PBE0-D3(BJ) gives gaseous HfBr4 a central Hf to ligand Br bond distance of 2.449 Å, a q(Hf) from IAO population analysis, central atom of 1.05 e and a Bader charge of the central Hf atom of 2.27 e.

PBE0-D3(BJ) predicts that gaseous HfBr3 has a distance from the central Hf to the ligand Br atom of 2.452 Å, a partial charge on the central Hf from IAO population analysis of 0.89 e and a Bader charge of the central Hf atom of 1.82 e.

ωB97X-D3(BJ) predicts that gaseous HfBr2⁺ (doublet, cation of: hafnium dibromide) has a distance from the hafnium centre to a ligand bromine atom of 2.377 Å and a Br–Hf–Br angle of 112 °.